| Crystal | Symmetry | System | Functional | Remark | Result | experiment |
|---|---|---|---|---|---|---|
| CdCl$_{2}$ | #166 | +2.4% (0001) biaxial strain | PBE+D3(BJ) | - | cell parameter a 3.940 Å; unit-cell parameter c 17.02 Å; volumetric mass density 3.990 g/cm^3; average nearest-neighbor distance 2.666 Å; shortest bond length from Cd to its first coordination sphere 2.666 Å; maximum first-shell bond length around cadmium 2.666 Å | unstrained CdCl2 (CdCl2 type, R-3m): a = 3.854 Å; unstrained CdCl2 (R-3m): density 4.05 g/cm³ (given as relative density) |
| fluorite-type AuAl$_{2}$ | - | - | PBE | - | second-order elastic constant C$_{44}$ 49.59 GPa; Poisson's ratio (Voigt–Reuss–Hill average) 0.337; v$_{L}$ (polycrystal) 4.563 km/s; isotropic aggregate V$_{S}$ 2.262 km/s; Θ$_{D}$ (elastic) 285.7 K | Debye temperature 192 K (from 197Au recoil-free fraction, Mössbauer recoil-free fraction) |
| LiInSe$_{2}$ | #166 | - | PBEsol | - | mean atomic volume 21.1 Å³/atom | - |
| AlScIn$_{2}$N$_{4}$ | #119 | - | optB88-vdW | - | hole conductivity effective mass (directional harmonic mean) 0.855 m0 | - |
| TiSiO4 | Cmmm | - | rigid-ion Morse (force field) | without LO-TO splitting | highest Γ-point phonon frequency 953 cm^-1 | - |
| wurtzite BP | #186 | external pressure of 4 GPa | PBEsol on HSE06 bands+SOC | doubtful | one-third of the trace of the electron mobility tensor at 300 K 3492 cm² V⁻¹ s⁻¹; electron mobility (⊥ c, 300 K) 2792 cm² V⁻¹ s⁻¹; electron mobility (∥ c, 300 K) 4894 cm² V⁻¹ s⁻¹; directionally averaged hole mobility at 300 K 1933 cm² V⁻¹ s⁻¹; in-plane (ab) hole mobility at 300 K 2079 cm² V⁻¹ s⁻¹ | BP (F-43m) at ambient pressure: electron mobility 40 cm²/(V s) (300 K), hole mobility 500 cm²/(V s) (300 K, drift mobility, purest material); BP (sphalerite, F-43m) at ambient pressure: hole mobility 70 cm²/(V s) (300 K, low-temperature form); BP (zincblende, F-43m) at ambient pressure: electron mobility 120 cm²/(V s) (300 K, drift mobility), electron mobility 40 cm²/(V s) (300 K, approximate) |
| NaBi | P4/mmm | - | LDA | - | mean Fermi speed 10.57 10⁵ m/s | - |
| cubic perovskite CsHgF3 | Pm-3m | at 2.5 GPa | PBEsol | without LO-TO splitting | highest Γ-point phonon frequency 393 cm^-1 | - |
| CuAu-ordered GaAlN$_{2}$ | - | +0.8% (001) biaxial strain | PBE | - | hole conductivity effective mass (directional harmonic mean) 0.521 m0 | - |
| InGaPSb | #99 | - | PET-OMAD-S (machine-learned potential) | - | mean atomic volume 23.7 Å³/atom | - |
| SbGa$_{2}$AlN$_{4}$ | #115 | - | PET-OMat-S (machine-learned potential) | - | mean atomic volume 13.0 Å³/atom | - |
| WMoN | #160 | - | LDA | - | calculated energy band gap 0.00 eV | - |